Calculated properties

- K₂CdPb (space group Cmcm): DFT (r2SCAN) total (electronic + ionic) dielectric constant 18
- Zr3N4 (space group Fd-3m): DFT (r2SCAN) total (electronic + ionic) dielectric constant 88 [experiment: Zr3N4 (amorphous): static permittivity 36 (film, grown by atomic layer deposition)]
- NaSbP2S6 (space group P21): DFT (r2SCAN) total (electronic + ionic) dielectric constant 14
- BiCO₃ (space group R3̄m): r2SCAN and r2SCAN+rVV10 total (electronic + ionic) dielectric constant 53